compound, symmetry, case, theory, density of states within about 0.2 eV of the Fermi level [states/eV per atom]
tetragonal Ta-Ru-Pt compound Ta₂RuPt(100), I4/mmm, 4.0 Å thin film, r2SCAN, 1.057
hexagonal Sc-Ti-In compound ScTi₃In₃(0001), P6₃/m, 4.7 Å thin film, r2SCAN, 1.199
tetragonal Ba-Pt-In compound BaPtIn₃(100), I4mm, 9.5 Å thin film, PBEsol, 0.537
tetragonal copper tin antimonide (CuSnSb₂), I4̄2d, "(110)-oriented surface, 10.9 Å thin film", r2SCAN, 0.321
tetragonal Ni-Zn-Al compound Ni₄ZnAl₃(110), P4/mmm, 6.1 Å thin film, r2SCAN, 0.455
Ta-Au compound TaAu, -, "(101) slab, t_film ≈ 8 Å, surface ∥ parent {221}_cubic, outermost Au → Hg", PBEsol, 0.733
monoclinic Sc₃TeSe(010), P2₁/m, 7.8 Å thin film, r2SCAN, 1.014
tetragonal lanthanum palladium telluride (LaPd₆Te₂), I4mm, "(100)-oriented surface, 6.2 Å thin film", PBEsol, 0.576
monoclinic Nb-Rh compound NbRh(010), P2₁/m, 13.6 Å thin film, HSE06, 0.702
Nb4GaGe, P4/mcc, "(101) surface, 8.0 Å film", PBEsol, 0.866
rhombohedral Ir-Pd compound Ir₂Pd₃(101̄1), R3̄m, 7.1 Å thin film, PBEsol, 1.390
Ni2HfGe2, P4/nmm, -, HSE06, 0.282